First-principles data

Ba3Lu2O6 [I4/mmm], window: 120 400 by DFT-PBEsol -> strongest Raman line between 120 and 400 cm⁻¹ 361 cm⁻¹, scattering efficiency of the strongest Raman line between 120 and 400 cm⁻¹ 138.5 10⁻⁹ per cm and steradian, scattering efficiency of all the Raman lines between 120 and 400 cm⁻¹, longitudinal ones aside 202.9 10⁻⁹ per cm and steradian, share of the strongest Raman line between 120 and 400 cm⁻¹ in the spectrum's area 26 %, highest vibration at Γ, without the longitudinal shift 578 cm⁻¹
monoclinic stannous oxalate [C2/c] by r2SCAN+rVV10 (remark: with a line 79% as strong at 139 cm⁻¹) -> strongest Raman line between 120 and 400 cm⁻¹ 245 cm⁻¹
triclinic barium pyroarsenate [P-1] by DFT-r2SCAN (remark: with a line 94% as strong at 258 cm⁻¹) -> strongest Raman line between 120 and 400 cm⁻¹ 268 cm⁻¹